## Eu3Al2P4 (europium aluminum phosphide) (C2/c, No. 15), (001) slab, top layer Eu, then Al
DFT (r2SCAN) results
WF: 2.2 eV

## NiCr2Se4 (nickel chromium selenide) (C2/m, No. 12), (40-1) slab, top layer a half layer of Ni, then Se, from the bulk band edges
DFT (r2SCAN) results
ionization potential: 5.1 eV

## zircon (ZrSiO4), P incorporated on the Si sublattice adjacent to Y incorporated on the Zr sublattice
DFT (r2SCAN) results
(0/−2) level relative to the valence band maximum: 5.03 eV

## calcium selenate (I41/a, No. 88), O interstitial
r²SCAN with HSE06 band edges results
number of unpaired electrons (q = +2): 2
number of unpaired electrons (q = +1): 1
number of unpaired electrons (q = 0): 0.00
number of unpaired electrons (q = -2): 0.00

## BaYCuS3 (Cmcm), neutral S vacancy, site 4c at 0 0.93 0.25, S-rich
DFT (r2SCAN) results
defect formation energy (no ionic relaxation): 4.59 eV
total moment difference (final − initial): 0.0 Bohr magnetons

## Zn2BeO3 (zinc beryllium oxide) (Imm2, No. 44), Zn vacancy, at the allowed chemical potentials that minimize its formation energy
r²SCAN with HSE06 band edges results
formation energy at the VBM for charge state +2: 3.01 eV
formation energy at the VBM for charge state -1: 4.80 eV
formation energy at the VBM for charge state -2: 6.56 eV

## sodium lutetium sulfide (10-14) (R-3m, No. 166), top layer S, then NaLu, from the bulk band edges
DFT (r2SCAN) results
ionization potential: 5.4 eV

## Ca2Ge7O16 (100) (P-4b2, No. 117), top layer O, then O and Ge, from the bulk band edges
DFT (r2SCAN) results
ionization potential: 8.1 eV

## La2CuScTe5 (Cmc21), (010) surface, ending in Te over ScTe, from the bulk band edges
r²SCAN+rVV10 results
ionization potential: 4.8 eV

## L12 Fe3Ge (110), top layer a half layer of Fe, then FeGe
DFT (r2SCAN) results
E_surf: 2.1 J/m^2

## MgP2 (magnesium phosphide) (P43212, No. 96), self-trapped hole (STH)
DFT (r2SCAN) results
remark: no self-trapped carrier was found
trapping energy: 0.00 eV

## Mg2ZnN2 (magnesium zinc nitride) (I4/mmm, No. 139)
DFT (r2SCAN) results
Zn–N nearest-neighbor distance: 1.82 Å
Mg–N nearest-neighbor distance: 2.15 Å